Calculated properties

[DFT (PBEsol)] amorphous SiO₂ with 4.1 OH/nm², band of the Mo-O stretch of O bonded to Mo (one mode per cell) at the reacting site after the step O-H* + O-MoOCl3* → (O)2MoOCl2* + HCl (earlier: MoOCl4 binds at O-H and loses Cl as HCl), cell area 1.5 nm² (remark: such values missed their lab check in r2SCAN+rVV10; one small patch, and a learned potential made the glass; another conformer than in r2SCAN+rVV10; the product may have lower forms): harmonic frequency = 1042 cm^-1